Calculated properties

[r²SCAN] Hg2SSe in P6_3mc, No. 186: V/N = 27.8 A^3/atom